Calculated properties

4H-SiC, complex of a Mg substitutional on Si and a Cl substitutional on C, 4H polytype, charge 0, spin 1/2, on the hexagonal site of C and the quasi-cubic site of Si, about C1 symmetry, nucleus: Si with 4 C at 1.88 to 1.89 Å and 1 Si at 2.61 Å, 2.61 Å from the atom with the most spin by DD-PBE0 on HSE06 geometries (remark: the isotropic part lacks core polarization) → isotropic ²⁹Si hyperfine coupling a -30.7 MHz, axial ²⁹Si hyperfine coupling b (A∥ = a + 2b) -1.41 MHz
Si, complex of interstitial Cr and a substitutional Zn dopant, charge +1, spin 3/2, about C3v symmetry, nucleus: Si with 4 Si at 2.34 to 2.40 Å and 1 Cr at 2.57 Å, 2.57 Å from the atom with the most spin, mean of 3 alike by HSE06 (remark: may be spin-contaminated; the isotropic part lacks core polarization) → isotropic ²⁹Si hyperfine coupling a 5.99 MHz, axial ²⁹Si hyperfine coupling b (A∥ = a + 2b) 1.31 MHz